We ran r2SCAN ΔSCF on r2SCAN+rVV10 geometries on a Ge atom (in Cl3Ge; bonded to 3 Cl, and to O of the surface) of reacted GeCl4 (split into Cl3Ge (on O and Zr) and Cl (on Zr)) on bare (-111) surface of monoclinic ZrO2 (adsorbed at an areal density of 0.75/nm²) (remark: not checked against measurements; a 3p hole stands in for the 3d one; other products may be lower) and found that its Ge 3d5/2 chemical shift referenced to the germanium atom bonded to 4 Cl in the free GeCl4 molecule is -1.36 eV, its initial-state term of ΔEB(Ge 3d5/2) relative to Ge attached to 4 Cl in GeCl4 gas is -0.13 eV and its Ge 3d5/2 final-state shift (screening part only) vs. Ge bonded to 4 Cl in GeCl4(g) is -1.23 eV. When a Ge atom (bonded to 4 H) of intact adsorbed GeH4 on bare (0001) β-Si3N4 (adsorbed at an areal density of 0.67/nm²) is calculated with HSE06 ΔSCF on r2SCAN+rVV10 geometries (remark: not checked against measurements; the surface is metastable, as it has a lower form; a 3p hole stands in for the 3d one; at best metastable, as a reacted form is lower), the Ge 3d5/2 chemical shift referenced to the germanium atom bonded to 4 H in the free GeH4 molecule is -0.12 eV. We ran PBEsol ΔSCF on r2SCAN+rVV10 geometries on a Ge atom (in F2Ge; bonded to 2 F, and to 2 O of the surface) of the adsorbed product of the step O-H* + O-GeF3* → (O)2GeF2* + HF (earlier: GeF4 binds at O-H and loses F as HF) on non-crystalline SiO2 carrying 4.1 OH per nm² of surface (adsorbed at an areal density of 0.69/nm²) (remark: not checked against measurements; one small patch, and a learned potential made the glass; the surface is metastable, as it has a lower form; a 3p hole stands in for the 3d one; the product may have lower forms) and found that its Ge 3d5/2 chemical shift referenced to the germanium atom bonded to 4 F in the free GeF4 molecule is -1.64 eV.